Computed values

SiGe in P-6m2, In substituting for Si (next to 4 Ge), 25% In by r²SCAN (remark: doubtful) → net magnetic moment of the simulation cell (spin only) 0.306 Bohr magnetons, largest atomic spin magnetic moment 0.121 Bohr magnetons
ZnCl2 in I-42d, Au substituting for Zn, 1 in 10 by PBEsol → net magnetic moment of the simulation cell (spin only) 1 Bohr magnetons, largest atomic spin magnetic moment 0.393 Bohr magnetons
Rh3AgCu4 in #156, manganese substituting for copper (next to 6 Cu and 6 Rh), x_Mn = 6.25% by PBEsol (remark: doubtful) → net magnetic moment of the simulation cell (spin only) 3.637 Bohr magnetons, largest atomic spin magnetic moment 3.315 Bohr magnetons
ordered Hf0.75Zr0.25S2 in #164, neutral interstitial hydrogen, 36-atom host supercell by LDA (remark: doubtful) → net magnetic moment of the simulation cell (spin only) 0.346 Bohr magnetons, largest atomic spin magnetic moment 0.054 Bohr magnetons
Cd2HgS2Se in #156, manganese substituting for cadmium (next to 3 S and 1 Se), substitution level 1/8 by PBEsol → net magnetic moment of the simulation cell (spin only) 4.928 Bohr magnetons, largest atomic spin magnetic moment 4.170 Bohr magnetons
Mg2SnGeO6 in R3, neutral Ge vacancy, 40-atom cell by r²SCAN → net magnetic moment of the simulation cell (spin only) 4 Bohr magnetons, largest atomic spin magnetic moment 0.546 Bohr magnetons
ordered Mg0.5Zn0.5SiN2 in #7, carbon substituting for nitrogen (site 4 of 4), substitution level 1/16 by PBEsol → net magnetic moment of the simulation cell (spin only) 1 Bohr magnetons, largest atomic spin magnetic moment 0.328 Bohr magnetons
Sr2TlAsI2 in #187, neutral arsenic on the thallium site, +0.75% biaxial epitaxial strain on (0001) (ordered-phase indexing), 24-atom simulation cell by PBE (remark: doubtful: the moment doesn't fit the electron count, so bands are partly filled on this k-mesh) → net magnetic moment of the simulation cell (spin only) 2.223 Bohr magnetons, largest atomic spin magnetic moment 0.923 Bohr magnetons
magnesium orthotitanate in #91, nitrogen substituting for oxygen (next to 3 Mg and 1 Ti), substitution level 1/16 by LDA → net magnetic moment of the simulation cell (spin only) 1 Bohr magnetons, largest atomic spin magnetic moment 0.472 Bohr magnetons
Mg2CdZn2O5 in R3m, Mn substituting for Zn (site 1 of 2), 16.7% Mn by PBEsol+U → net magnetic moment of the simulation cell (spin only) 4.967 Bohr magnetons, largest atomic spin magnetic moment 4.606 Bohr magnetons
gallium phosphide, neutral gallium on the phosphorus site, 32-atom host supercell by PBEsol (remark: doubtful: the moment doesn't fit the electron count, so bands are partly filled on this k-mesh) → net magnetic moment of the simulation cell (spin only) 0.888 Bohr magnetons, largest atomic spin magnetic moment 0.141 Bohr magnetons
ordered Hf0.5Zr0.5O2 in #7, neutral vacancy on the zirconium sublattice, 24-atom host supercell by PBE → net magnetic moment of the simulation cell (spin only) 4 Bohr magnetons, largest atomic spin magnetic moment 0.715 Bohr magnetons
ordered YTa0.5Nb0.5O4 in #5, neutral vacancy on the yttrium sublattice (site 2 of 2), 24-atom host supercell by r²SCAN → net magnetic moment of the simulation cell (spin only) 3 Bohr magnetons, largest atomic spin magnetic moment 0.576 Bohr magnetons
Ga2Al4PAs5 in #156, neutral vacancy on the arsenic sublattice (site 2 of 5), 36-atom host supercell by r²SCAN (remark: doubtful: the moment doesn't fit the electron count, so bands are partly filled on this k-mesh) → net magnetic moment of the simulation cell (spin only) 0.864 Bohr magnetons, largest atomic spin magnetic moment 0.085 Bohr magnetons
lithium orthozirconate in #63, nitrogen substituting for oxygen (site 1 of 2), x_N = 6.25% by PBEsol → net magnetic moment of the simulation cell (spin only) 0.999 Bohr magnetons, largest atomic spin magnetic moment 0.520 Bohr magnetons
ordered In0.5Ga0.5N in #156, neutral vacancy on the indium sublattice (site 2 of 2), 32-atom host supercell by PBE (remark: doubtful: the moment doesn't fit the electron count, so bands are partly filled on this k-mesh) → net magnetic moment of the simulation cell (spin only) 2.734 Bohr magnetons, largest atomic spin magnetic moment 0.734 Bohr magnetons
manganese ferrite in #141, tin substituting for iron, substitution level 1/8 by PBE+U → net magnetic moment of the simulation cell (spin only) 14 Bohr magnetons, largest atomic spin magnetic moment 4.344 Bohr magnetons
ordered Ge0.75Si0.25O2 in #10, indium substituting for silicon, substitution level 1/4 by r²SCAN (remark: doubtful) → net magnetic moment of the simulation cell (spin only) 0.364 Bohr magnetons, largest atomic spin magnetic moment 0.038 Bohr magnetons
ordered Hf0.25Zr0.75O2 in #25, fluorine substituting for oxygen (site 1 of 6), x_F = 12.5% by r²SCAN → net magnetic moment of the simulation cell (spin only) 1 Bohr magnetons, largest atomic spin magnetic moment 0.145 Bohr magnetons
InGa2Al3N6 in #156, zinc substituting for aluminum (site 1 of 3), substitution level 1/9 by PBEsol (remark: doubtful) → net magnetic moment of the simulation cell (spin only) 0.223 Bohr magnetons, largest atomic spin magnetic moment 0.039 Bohr magnetons
corderoite (Hg3S2Cl2) in I213, Se substituting for Cl, 25% Se by PBE → net magnetic moment of the simulation cell (spin only) 1 Bohr magnetons, largest atomic spin magnetic moment 0.471 Bohr magnetons
ZrGe2Si3N8 in #6, neutral vacancy on the nitrogen sublattice (site 1 of 8), 42-atom host supercell by LDA → net magnetic moment of the simulation cell (spin only) 0.999 Bohr magnetons, largest atomic spin magnetic moment 0.239 Bohr magnetons
AgNO2 in Imm2, S substituting for N, 1 in 8 by LDA → net magnetic moment of the simulation cell (spin only) 1 Bohr magnetons, largest atomic spin magnetic moment 0.427 Bohr magnetons
TlInTe5 in I-4, neutral Te vacancy (4-fold site), 28-atom cell by HSEsol (remark: doubtful) → net magnetic moment of the simulation cell (spin only) 0.000 Bohr magnetons
ordered In1.5Ga0.5O3 in #146, neutral vacancy on the indium sublattice (site 1 of 3), 40-atom host supercell by PBEsol+D3 → net magnetic moment of the simulation cell (spin only) 3 Bohr magnetons, largest atomic spin magnetic moment 0.440 Bohr magnetons
ordered Mg0.5Cd0.5SO4 in #38, nitrogen substituting for oxygen (site 2 of 4), x_N = 6.25% by r²SCAN → net magnetic moment of the simulation cell (spin only) 1 Bohr magnetons, largest atomic spin magnetic moment 0.563 Bohr magnetons
3R-silver indium oxide, neutral vacancy on the silver sublattice, 28-atom host supercell by PBE+D4 → net magnetic moment of the simulation cell (spin only) 1 Bohr magnetons, largest atomic spin magnetic moment 0.091 Bohr magnetons
boron nitride, silicon substituting for boron in a sheet, substitution level 1/16 by r²SCAN → net magnetic moment of the simulation cell (spin only) 1 Bohr magnetons, largest atomic spin magnetic moment 0.251 Bohr magnetons
GaBP2 in R3m, neutral Ga vacancy, 28-atom cell by r²SCAN (remark: doubtful: the moment doesn't fit the electron count, so bands are partly filled on this k-mesh) → net magnetic moment of the simulation cell (spin only) 0.786 Bohr magnetons, largest atomic spin magnetic moment 0.078 Bohr magnetons
O3-potassium chromium disulfide, neutral native sulfur interstitial, 28-atom host supercell by SCAN → net magnetic moment of the simulation cell (spin only) 21 Bohr magnetons, largest atomic spin magnetic moment 3.032 Bohr magnetons
ordered W0.5Mo0.5STe in #156, phosphorus substituting for sulfur (next to 3 W), x_P = 25% by LDA (remark: doubtful) → net magnetic moment of the simulation cell (spin only) 0.427 Bohr magnetons, largest atomic spin magnetic moment 0.169 Bohr magnetons
CdZn2O3 in #186, arsenic substituting for oxygen (next to 3 Cd and 1 Zn), substitution level 1/18 by r²SCAN (remark: doubtful: the moment doesn't fit the electron count, so bands are partly filled on this k-mesh) → net magnetic moment of the simulation cell (spin only) 1.124 Bohr magnetons, largest atomic spin magnetic moment 0.367 Bohr magnetons